DFT results

| crystal | symmetry | theory | bulk modulus [GPa] |
|---|---|---|---|
| Co₉Ta₂Hf | R-3m | DFT (r2SCAN) | 226 |